Relaxed structures from a DFT study of these cases:
- an As vacancy with added H near the interface of Al2O3 on cation-terminated In0.5Ga0.5As(001)
- an As vacancy near the interface of Al2O3 on cation-terminated In0.5Ga0.5As(001)

They can include metastable forms and reference structures, such as a clean host or a free molecule. Learned potentials proposed many of the starting structures, and made any amorphous part.

A periodic cell (Al58As47Ga28H3In28O98, charge +2), relaxed in r2SCAN:
262
Lattice="11.849 0 0 0 11.7451 0 0.4268 0.5867 31.418" pbc="T T T"
In 0.48 0.122 0.042
In 6.55 5.637 0.005
Ga 9.119 3.147 0.096
O 7.9 10.612 0.129
Ga 2.671 3.328 0.228
In 11.456 6.627 0.27
In 6.159 0.085 0.445
Ga 9.004 9.299 0.842
Ga 2.938 9.195 0.856
As 4.401 4.774 1.512
As 7.667 1.838 1.662
As 10.276 4.739 1.662
As 7.557 7.492 1.735
As 1.698 1.687 1.819
As 1.568 7.506 1.841
As 10.57 10.814 1.882
As 4.446 10.667 2.005
In 0.079 3.254 3.098
In 5.949 3.311 3.064
Ga 9.049 0.407 3.215
Ga 3.137 6.127 3.174
Ga 8.905 6.109 3.232
In 6.032 8.999 3.258
In 0.113 9.167 3.313
Ga 3.035 0.394 3.385
As 1.716 4.683 4.618
As 7.663 10.581 4.614
As 4.484 1.852 4.718
As 10.335 1.893 4.711
As 7.544 4.673 4.699
As 4.365 7.646 4.728
As 10.321 7.621 4.665
As 1.706 10.615 4.805
In 6.076 0.303 6.101
Ga 3.067 3.289 6.134
In 0.118 6.168 6.084
Ga 8.994 9.13 6.106
In 11.918 0.394 6.167
Ga 8.955 3.281 6.177
In 5.999 6.19 6.158
Ga 3.064 9.145 6.202
As 7.617 1.784 7.639
As 1.677 1.89 7.643
As 10.358 4.748 7.625
As 1.682 7.649 7.613
As 7.631 7.672 7.604
As 4.447 10.634 7.622
As 10.329 10.613 7.604
As 4.402 4.733 7.651
Ga 3.08 0.414 9.013
In 11.912 9.112 9.028
Ga 8.991 0.328 9.08
In 6.023 3.268 9.085
Ga 3.022 6.197 9.067
Ga 8.999 6.207 9.067
In 6.054 9.157 9.051
In 11.944 3.348 9.169
As 1.636 10.688 10.437
As 4.475 7.592 10.53
As 4.404 1.833 10.571
As 10.361 1.785 10.575
As 7.634 4.75 10.551
As 10.345 7.68 10.574
As 7.612 10.616 10.56
As 1.665 4.889 10.696
Ga 3.339 9.431 11.545
In 6.064 0.394 12.007
Ga 3.008 3.287 12.009
Ga 9.002 3.284 12
Ga 8.951 9.123 11.994
In 11.936 0.32 12.071
In 6.112 6.214 12.096
In 11.854 6.312 12.213
As 4.423 10.544 13.359
As 7.668 1.844 13.496
As 1.667 1.85 13.485
As 4.463 4.682 13.479
As 10.318 10.525 13.472
As 10.361 4.671 13.588
H 0.578 7.632 13.61
As 7.722 7.625 13.583
Ga 3.043 0.275 14.738
Ga 9.005 0.307 14.913
In 6.043 9.148 14.863
In 5.982 3.154 15.039
In 11.697 8.9 14.991
In 11.926 3.2 15.103
Ga 9.011 6.057 15.113
Ga 3.404 5.792 15.32
As 1.582 10.599 16.102
As 4.497 1.415 16.331
As 7.463 10.783 16.31
As 4.564 7.612 16.418
As 10.384 1.581 16.515
As 7.644 4.521 16.547
As 1.742 4.645 16.572
As 10.382 7.404 16.72
Ga 2.887 9.051 17.407
Ga 8.772 9.133 17.504
Ga 3.087 2.813 17.679
In 6.482 6.426 17.847
In 0.421 0.416 18.018
Ga 8.896 2.808 18.047
O 1.529 8.008 18.15
In 6.102 0.384 18.331
In 0.544 6.188 18.4
O 7.403 8.173 18.391
O 1.618 2.055 18.596
O 7.873 1.481 18.934
O 4.356 3.318 18.937
H 9.657 3.727 19.031
O 2.808 10.052 19.055
O 8.755 10.186 19.11
O 3.358 6.005 19.499
O 4.339 0.703 19.584
Al 1.365 9.004 19.59
O 5.742 10.255 19.656
O 0.745 4.582 19.784
Al 4.575 4.825 19.794
O 6.066 5.824 19.799
Al 7.244 9.302 19.777
O 11.507 9.311 19.817
O 11.676 11.741 19.949
Al 1.163 2.907 20.089
Al 10.203 10.632 20.138
Al 4.047 10.79 20.143
O 11.818 6.923 20.468
Al 4.403 2.231 20.6
Al 8.033 1.459 20.768
O 11.467 2.478 20.813
O 6.296 2.192 20.891
O 2.292 8.315 20.923
Al 3.112 6.799 20.997
O 9.594 0.469 21.117
O 2.625 2.905 21.085
O 7.209 8.2 21.192
Al 0.48 5.476 21.277
Al 11.024 8.316 21.331
O 4.767 4.007 21.374
Al 6.216 6.704 21.378
O 9.6 9.504 21.384
O 8.586 3.081 21.503
Al 11.439 0.837 21.66
O 3.209 10.6 21.777
Al 6.734 3.671 21.92
O 7.362 11.904 21.919
Al 10.312 3.268 21.954
O 2.147 5.642 21.99
O 4.566 6.909 21.976
O 4.331 1.157 22.169
O 10.975 4.887 22.247
O 1.275 0.907 22.383
Al 3.091 4.059 22.444
O 6.944 5.422 22.361
O 9.924 7.369 22.461
Al 8.521 8.532 22.496
O 0.363 9.034 22.504
Al 2.181 9.228 22.46
Al 6.005 1.054 22.635
Al 8.997 11.48 22.823
Al 2.89 12.071 22.829
O 10.881 11.41 23.02
O 11.035 2.277 23.237
O 6.536 2.67 23.361
Al 10.293 6.019 23.506
O 1.623 3.73 23.6
O 2.905 8.079 23.622
O 4.185 4.727 23.699
O 8.581 9.944 23.662
Al 1.077 2.037 23.799
Al 3.829 6.537 23.816
O 7.631 7.67 23.823
Al 11.832 10.201 23.812
O 8.853 1.159 23.951
O 1.826 10.32 24.045
Al 7.271 5.978 24.058
O 8.96 5.161 24.239
O 2.823 1.27 24.357
O 11.78 6.345 24.436
O 6.196 12.181 24.385
Al 7.348 1.763 24.62
Al 1.207 5.092 24.732
O 5.323 6.794 24.715
Al 10.335 1.662 24.906
Al 8.2 8.921 25.096
Al 2.433 8.965 25.089
O 12.114 1.432 25.234
Al 5.061 4.604 25.245
O 2.658 5.928 25.246
O 11.047 9.537 25.232
O 6.817 4.755 25.252
O 6.382 9.524 25.385
O 9.498 7.542 25.544
Al 8.559 4.126 25.711
Al 11.432 7.755 25.704
O 10.264 3.345 25.772
Al 3.713 1.434 25.89
Al 5.425 8.138 25.886
Al 6.098 11.197 25.864
O 4.653 2.992 25.971
O 7.855 2.505 26.082
O 1.273 8.302 26.205
O 3.758 8.734 26.206
O 1.063 4.287 26.31
O 9.769 12.225 26.269
O 4.59 11.775 26.544
O 8.614 9.681 26.693
Al 10.308 10.489 26.699
Al 0.757 1.034 26.847
O 4.558 5.336 26.899
Al 2.645 5.09 27.025
O 2.413 1.473 27.126
Al 11.44 3.657 27.088
Al 9.399 6.635 27.055
O 11.164 6.556 27.052
O 6.596 7.452 27.077
O 12.115 11.159 27.061
O 6.965 12.034 27.207
O 8.753 5.021 27.256
Al 8.481 1.252 27.369
Al 2.622 8.083 27.594
Al 4.885 3.643 27.743
O 11.569 2.062 27.871
O 1.94 6.44 27.981
Al 7.647 8.818 28.035
Al 5.622 6.315 28.124
O 3.13 3.794 28.213
O 10.835 9.44 28.213
O 4.186 7.545 28.405
O 6.071 9.699 28.433
Al 5.431 12.083 28.357
O 4.938 2.073 28.477
O 6.296 4.595 28.477
Al 12.13 6.198 28.452
O 8.883 7.448 28.466
O 8.847 2.643 28.551
Al 12.222 10.408 28.624
Al 8.043 4.2 28.721
O 11.767 4.487 28.685
O 1.971 9.51 28.689
Al 3.103 1.938 28.757
O 9.25 12.025 28.812
O 3.725 11.888 29.147
Al 10.549 1.422 29.222
Al 5.206 8.555 29.427
Al 10.006 8.464 29.462
O 8.443 9.479 29.532
O 6.205 7.106 29.739
O 11.447 7.174 29.685
O 11.757 11.775 29.717
Al 3.033 10.46 29.759
Al 8.088 11.141 29.786
O 6.532 12.01 29.834
O 1.748 2.135 29.928
Al 0.655 3.536 30.017
O 8.348 4.746 30.435
O 10.909 2.68 30.577
O 4.193 9.373 30.588
H 4.167 3.289 30.699
O 1.496 4.66 31.068
O 10.485 8.826 31.18
O 2.15 10.781 31.247

A periodic cell (Al58As47Ga28H3In28O98), relaxed in r2SCAN:
262
Lattice="11.849 0 0 0 11.7451 0 0.4268 0.5867 31.418" pbc="T T T"
In 6.537 5.636 0.021
In 0.473 0.123 0.059
Ga 9.107 3.143 0.101
O 7.88 10.601 0.133
Ga 2.669 3.324 0.245
In 11.435 6.617 0.276
In 6.14 0.077 0.451
Ga 2.922 9.19 0.862
Ga 8.983 9.287 0.852
As 4.385 4.765 1.521
As 7.652 1.829 1.658
As 10.259 4.729 1.667
As 7.537 7.484 1.748
As 1.683 1.685 1.83
As 1.547 7.496 1.832
As 10.555 10.797 1.887
As 4.43 10.658 2.011
In 0.054 3.239 3.123
In 5.929 3.291 3.078
Ga 9.027 0.388 3.222
Ga 3.1 6.113 3.185
Ga 8.884 6.094 3.248
In 6.008 8.987 3.282
In 0.09 9.142 3.329
Ga 3.013 0.377 3.401
As 1.687 4.669 4.633
As 7.639 10.572 4.623
As 4.464 1.832 4.726
As 10.307 1.868 4.715
As 7.519 4.654 4.701
As 4.323 7.633 4.723
As 10.297 7.598 4.679
As 1.686 10.59 4.807
In 6.047 0.281 6.136
In 11.927 6.138 6.125
Ga 8.962 9.111 6.126
In 11.886 0.355 6.177
Ga 3.04 3.264 6.155
Ga 8.92 3.25 6.192
In 5.945 6.161 6.152
Ga 3.037 9.129 6.234
As 1.651 1.839 7.632
As 10.307 4.703 7.638
As 1.648 7.632 7.622
As 7.555 7.657 7.575
As 10.3 10.586 7.615
As 7.591 1.76 7.66
As 4.379 4.702 7.658
As 4.426 10.611 7.655
Ga 8.894 6.176 9.041
Ga 8.962 0.296 9.12
Ga 3.044 0.389 9.059
In 5.989 3.235 9.128
Ga 2.99 6.17 9.077
In 6.041 9.138 9.109
In 11.872 9.079 9.07
In 11.901 3.266 9.17
As 4.44 7.568 10.54
As 10.216 7.636 10.49
As 1.593 10.668 10.469
As 10.339 1.726 10.615
As 4.37 1.814 10.613
As 7.58 4.728 10.583
As 1.631 4.803 10.624
As 7.614 10.587 10.614
Ga 3.307 9.409 11.579
In 6.051 0.377 12.049
Ga 8.963 3.237 12.032
In 11.769 6.229 12.023
Ga 3.007 3.328 12.068
Ga 9.007 9.113 12.075
In 11.872 0.235 12.176
In 6.012 6.148 12.166
H 0.578 7.595 12.995
As 4.406 10.521 13.388
As 1.644 1.838 13.49
As 7.637 1.826 13.548
As 10.359 4.642 13.552
As 4.233 4.851 13.601
As 7.686 7.593 13.579
As 10.508 10.276 13.635
Ga 3.027 12.02 14.774
In 6.006 9.094 14.917
Ga 9.09 11.947 14.871
In 5.881 3.272 14.996
In 0.546 8.341 14.998
In 11.946 3.238 15.135
Ga 9.027 6.046 15.086
Ga 2.771 6.421 15.133
As 1.576 10.604 16.125
As 4.507 1.461 16.314
As 7.488 10.754 16.282
As 10.386 1.566 16.485
As 7.637 4.513 16.515
As 4.535 7.582 16.467
As 1.775 4.684 16.565
As 10.448 7.398 16.646
Ga 2.947 9.108 17.432
Ga 8.825 9.114 17.462
Ga 3.09 2.873 17.649
In 6.483 6.433 17.81
In 0.452 0.445 17.99
Ga 8.89 2.797 17.986
O 1.566 8.003 18.148
In 6.115 0.379 18.263
In 0.486 6.185 18.337
O 7.481 8.138 18.385
O 1.653 2.071 18.606
O 7.871 1.482 18.921
O 4.372 3.316 18.945
H 9.654 3.696 18.995
O 2.821 10.06 19.103
O 8.795 10.174 19.09
O 3.406 6.011 19.512
O 4.39 0.693 19.598
Al 1.385 8.985 19.582
O 5.768 10.227 19.65
Al 7.279 9.288 19.737
O 0.768 4.604 19.789
Al 4.618 4.83 19.781
O 6.111 5.82 19.796
O 11.533 9.32 19.831
O 11.692 11.749 19.935
Al 1.189 2.933 20.077
Al 10.227 10.632 20.112
Al 4.088 10.783 20.148
O 11.831 6.944 20.482
Al 4.422 2.241 20.574
Al 8.054 1.47 20.741
O 11.502 2.485 20.823
O 6.319 2.203 20.899
O 2.308 8.319 20.941
Al 3.143 6.811 20.99
O 9.615 0.482 21.106
O 2.645 2.918 21.091
O 7.239 8.207 21.183
Al 0.511 5.499 21.264
Al 11.045 8.333 21.334
O 4.798 4.022 21.373
Al 6.242 6.713 21.358
O 9.623 9.532 21.396
O 8.612 3.092 21.497
Al 11.468 0.825 21.612
O 3.246 10.613 21.804
Al 10.339 3.275 21.944
Al 6.754 3.688 21.906
O 7.386 11.922 21.917
O 2.177 5.662 22.002
O 4.595 6.931 21.984
O 4.35 1.195 22.17
O 11.003 4.899 22.239
O 1.288 0.912 22.381
Al 3.118 4.07 22.434
O 6.973 5.437 22.358
O 9.935 7.388 22.471
Al 8.532 8.55 22.487
O 0.379 9.046 22.518
Al 2.199 9.245 22.464
Al 6.03 1.088 22.607
Al 9.02 11.49 22.8
Al 2.917 12.104 22.815
O 10.903 11.434 23.019
O 11.051 2.32 23.26
O 6.566 2.696 23.358
Al 10.321 6.022 23.486
O 1.645 3.74 23.603
O 2.919 8.095 23.633
O 4.202 4.745 23.696
O 8.59 9.96 23.662
Al 1.074 2.052 23.785
Al 3.842 6.552 23.792
O 7.635 7.685 23.826
Al 11.845 10.219 23.812
O 8.876 1.161 23.951
Al 7.316 5.983 24.042
O 1.828 10.327 24.066
O 8.99 5.173 24.242
O 6.208 0.458 24.375
O 2.836 1.284 24.354
O 11.792 6.355 24.44
Al 7.37 1.774 24.602
Al 1.222 5.098 24.725
O 5.31 6.8 24.736
Al 10.351 1.674 24.9
Al 8.206 8.937 25.09
Al 2.436 8.975 25.095
O 12.129 1.439 25.234
Al 5.074 4.661 25.245
O 11.054 9.551 25.234
O 6.837 4.786 25.253
O 2.668 5.932 25.252
O 6.382 9.54 25.388
O 9.501 7.561 25.552
Al 8.57 4.137 25.712
Al 11.435 7.764 25.701
O 10.269 3.351 25.786
Al 3.725 1.464 25.88
Al 5.424 8.153 25.889
Al 6.107 11.222 25.851
O 4.659 3.03 25.968
O 7.861 2.516 26.072
O 1.276 8.309 26.212
O 3.759 8.752 26.22
O 9.78 0.494 26.277
O 1.067 4.298 26.31
O 4.602 11.804 26.539
O 8.617 9.697 26.69
Al 10.315 10.5 26.695
Al 0.771 1.043 26.843
O 4.563 5.361 26.913
Al 2.65 5.104 27.02
O 2.425 1.49 27.122
Al 11.45 3.662 27.091
Al 9.403 6.649 27.056
O 11.167 6.566 27.053
O 6.592 7.472 27.086
O 12.127 11.169 27.066
O 6.974 12.045 27.206
O 8.755 5.036 27.258
Al 8.487 1.269 27.367
Al 2.625 8.094 27.6
Al 4.888 3.662 27.738
O 11.58 2.066 27.873
O 1.944 6.449 27.985
Al 7.648 8.836 28.03
Al 5.622 6.332 28.133
O 3.133 3.81 28.213
O 10.839 9.451 28.214
Al 5.436 12.1 28.35
O 4.185 7.56 28.419
O 6.072 9.712 28.441
O 4.942 2.09 28.472
O 8.837 2.66 28.543
O 6.298 4.611 28.481
Al 12.133 6.206 28.452
O 8.882 7.462 28.465
Al 12.228 10.415 28.626
Al 8.043 4.215 28.723
O 11.77 4.495 28.688
O 1.976 9.521 28.694
Al 3.107 1.955 28.757
O 9.252 12.045 28.823
O 3.731 11.9 29.144
Al 10.568 1.418 29.225
Al 5.21 8.568 29.436
Al 10.004 8.474 29.46
O 8.448 9.498 29.521
O 11.45 7.184 29.682
O 11.761 11.775 29.723
O 6.205 7.117 29.75
Al 3.04 10.474 29.763
Al 8.086 11.156 29.789
O 6.531 12.026 29.832
O 1.744 2.136 29.921
Al 0.655 3.538 30.021
O 8.344 4.752 30.437
O 10.908 2.681 30.574
O 4.195 9.386 30.593
H 4.146 3.266 30.702
O 1.498 4.66 31.069
O 10.463 8.816 31.183
O 2.148 10.788 31.246

A periodic cell (Al58As47Ga28H3In28O98), relaxed in r2SCAN:
262
Lattice="11.849 0 0 0 11.7451 0 0.4268 0.5867 31.418" pbc="T T T"
In 6.545 5.656 0.027
In 0.488 0.128 0.073
Ga 9.113 3.156 0.101
O 7.901 10.619 0.136
Ga 2.682 3.338 0.252
In 11.447 6.646 0.285
In 6.161 0.095 0.462
Ga 2.942 9.204 0.87
Ga 9.003 9.308 0.864
As 4.406 4.783 1.529
As 7.67 1.849 1.673
As 10.277 4.744 1.665
As 1.703 1.701 1.839
As 7.559 7.503 1.757
As 1.571 7.518 1.851
As 10.575 10.818 1.898
As 4.449 10.674 2.019
In 0.083 3.269 3.132
In 5.957 3.324 3.097
Ga 9.057 0.417 3.24
Ga 3.14 6.138 3.205
Ga 8.915 6.118 3.257
In 6.035 9.012 3.296
In 0.125 9.18 3.347
Ga 3.039 0.4 3.414
As 1.721 4.699 4.641
As 7.674 10.592 4.633
As 4.488 1.862 4.736
As 10.342 1.899 4.732
As 7.551 4.688 4.723
As 10.341 7.62 4.68
As 4.371 7.65 4.755
As 1.712 10.628 4.838
In 6.08 0.311 6.133
In 0.139 6.19 6.141
Ga 9.012 9.131 6.131
In 11.931 0.417 6.224
Ga 3.071 3.298 6.171
Ga 8.966 3.293 6.212
In 6.013 6.203 6.213
Ga 3.062 9.144 6.252
As 7.666 7.685 7.629
As 4.455 10.643 7.639
As 10.344 10.609 7.622
As 7.624 1.794 7.658
As 1.684 1.919 7.687
As 4.398 4.743 7.678
As 10.376 4.752 7.653
As 1.693 7.656 7.674
Ga 9.007 0.333 9.103
Ga 3.068 0.402 9.057
In 6.026 3.28 9.117
Ga 9.045 6.229 9.121
In 11.922 9.14 9.11
In 6.069 9.164 9.072
Ga 3.051 6.201 9.162
In 11.97 3.401 9.251
As 4.511 7.654 10.517
As 1.703 10.673 10.468
As 4.401 1.843 10.582
As 10.378 1.784 10.591
As 7.652 4.752 10.566
As 7.629 10.624 10.567
As 10.411 7.645 10.651
As 1.626 4.968 10.804
Ga 3.07 9.146 11.813
In 6.042 0.369 12.018
Ga 2.98 3.294 12.016
Ga 9.013 3.277 12.022
Ga 8.98 9.121 11.997
In 11.946 0.265 12.058
In 6.093 6.237 12.067
In 12.013 6.569 12.541
H 2.109 8.267 12.688
As 4.419 10.527 13.304
As 1.673 1.808 13.49
As 7.669 1.815 13.488
As 4.459 4.68 13.47
As 10.383 4.681 13.544
As 10.361 10.467 13.508
As 7.718 7.611 13.586
In 11.816 8.584 14.746
Ga 3.04 11.933 14.734
In 6.011 9.152 14.825
Ga 9.024 12.013 14.897
In 5.965 3.127 15.01
In 11.908 3.187 15.059
Ga 9.006 6.001 15.098
Ga 3.342 5.805 15.272
As 1.5 10.506 16.025
As 4.471 1.401 16.316
As 7.463 10.751 16.297
As 4.534 7.604 16.388
As 10.381 1.565 16.503
As 7.611 4.487 16.54
As 1.716 4.63 16.561
As 10.354 7.398 16.692
Ga 2.833 9.029 17.363
Ga 8.754 9.095 17.492
Ga 3.069 2.813 17.653
In 6.443 6.41 17.808
In 0.432 0.375 17.963
Ga 8.881 2.792 18.014
O 1.527 7.947 18.162
In 6.085 0.369 18.275
In 0.408 6.183 18.328
O 7.369 8.147 18.385
O 1.614 2.026 18.588
O 7.855 1.467 18.925
O 4.343 3.293 18.938
H 9.639 3.693 19.025
O 2.774 10.032 19.038
O 8.737 10.148 19.116
O 3.397 5.995 19.493
O 4.334 0.68 19.587
Al 1.356 8.962 19.575
O 0.731 4.58 19.75
O 5.711 10.219 19.656
Al 4.594 4.803 19.778
O 6.088 5.796 19.794
Al 7.213 9.279 19.756
O 11.502 9.297 19.822
O 11.661 11.726 19.918
Al 1.156 2.906 20.057
Al 10.193 10.61 20.114
Al 4.023 10.765 20.114
O 11.799 6.921 20.471
Al 4.39 2.216 20.578
Al 8.028 1.448 20.745
O 11.475 2.466 20.819
O 6.29 2.178 20.894
O 2.289 8.301 20.925
Al 3.119 6.788 20.974
O 9.592 0.461 21.103
O 2.612 2.903 21.075
Al 0.484 5.47 21.24
O 7.208 8.19 21.19
Al 11.02 8.311 21.332
O 4.769 3.996 21.369
Al 6.216 6.69 21.358
O 9.607 9.509 21.4
O 8.585 3.07 21.498
Al 11.447 0.803 21.603
O 3.194 10.599 21.771
Al 10.313 3.255 21.945
Al 6.729 3.665 21.905
O 7.364 11.901 21.918
O 2.147 5.636 21.972
O 4.567 6.909 21.974
O 4.323 1.166 22.169
O 10.981 4.88 22.227
O 1.264 0.901 22.375
Al 3.09 4.055 22.428
O 6.948 5.416 22.355
O 9.912 7.364 22.466
Al 8.512 8.531 22.491
O 0.358 9.024 22.512
Al 2.175 9.224 22.451
Al 6.004 1.062 22.613
Al 9.002 11.474 22.804
Al 2.885 12.077 22.816
O 10.886 11.415 23.007
O 11.029 2.31 23.263
O 6.54 2.673 23.355
Al 10.306 6.002 23.483
O 1.625 3.727 23.599
O 2.899 8.081 23.621
O 4.178 4.733 23.688
O 8.574 9.943 23.662
Al 1.052 2.04 23.782
Al 3.824 6.54 23.791
O 7.62 7.668 23.828
Al 11.828 10.203 23.805
O 8.861 1.145 23.949
Al 7.301 5.966 24.039
O 1.816 10.317 24.048
O 8.973 5.154 24.236
O 2.815 1.268 24.351
O 11.774 6.339 24.437
O 6.195 12.184 24.377
Al 7.354 1.759 24.6
Al 1.205 5.084 24.726
O 5.293 6.79 24.729
Al 10.331 1.669 24.908
Al 8.192 8.924 25.094
Al 2.422 8.964 25.086
O 12.11 1.429 25.232
Al 5.054 4.649 25.241
O 6.817 4.772 25.249
O 2.651 5.924 25.245
O 11.042 9.543 25.23
O 6.371 9.529 25.387
O 9.489 7.551 25.553
Al 8.554 4.129 25.717
Al 11.42 7.753 25.701
O 10.257 3.348 25.794
Al 3.711 1.452 25.877
Al 5.413 8.142 25.886
Al 6.098 11.21 25.86
O 4.641 3.021 25.964
O 7.851 2.506 26.063
O 1.263 8.302 26.205
O 3.746 8.741 26.21
O 1.055 4.288 26.311
O 9.767 12.233 26.279
O 4.592 11.796 26.538
O 8.607 9.691 26.689
Al 10.304 10.496 26.695
Al 0.76 1.037 26.841
O 4.548 5.355 26.907
Al 2.636 5.096 27.021
O 2.414 1.482 27.121
Al 11.439 3.657 27.099
Al 9.39 6.646 27.062
O 11.155 6.56 27.058
O 6.583 7.464 27.082
O 12.117 11.162 27.064
O 6.967 12.04 27.21
O 8.734 5.038 27.257
Al 8.477 1.272 27.376
Al 2.616 8.089 27.597
Al 4.875 3.657 27.737
O 11.57 2.058 27.874
O 1.933 6.446 27.981
Al 7.638 8.836 28.034
Al 5.61 6.329 28.134
O 3.121 3.802 28.21
O 10.83 9.449 28.213
O 4.177 7.558 28.415
O 6.059 9.711 28.431
Al 5.433 12.095 28.358
O 4.934 2.085 28.47
O 8.795 2.665 28.539
O 6.278 4.613 28.483
Al 12.123 6.205 28.459
O 8.874 7.463 28.471
Al 12.224 10.407 28.624
Al 8.022 4.221 28.729
O 11.768 4.491 28.692
O 1.972 9.515 28.694
Al 3.1 1.946 28.755
O 9.257 12.052 28.83
O 3.725 11.895 29.142
Al 10.591 1.396 29.241
Al 5.203 8.568 29.433
Al 9.998 8.478 29.466
O 8.438 9.503 29.523
O 6.201 7.121 29.747
O 11.444 7.187 29.69
O 11.775 11.765 29.728
Al 3.034 10.47 29.767
Al 8.091 11.163 29.797
O 6.531 12.022 29.84
O 1.742 2.132 29.923
Al 0.66 3.54 30.028
O 8.342 4.763 30.438
O 10.909 2.68 30.573
O 4.195 9.386 30.593
H 4.154 3.29 30.698
O 1.507 4.663 31.068
O 10.475 8.841 31.18
O 2.157 10.792 31.254
